Simulation summary

- Zr(CH2)(CH3)Cp2 adsorbed on Al-terminated D023-ZrAl3(110): r2SCAN+rVV10//rev-vdW-DF2 (remark: the same calculation in rev-vdW-DF2 missed its lab check) formation energy (against Zr(s), CH4(g) and H2(g)) 10.85 eV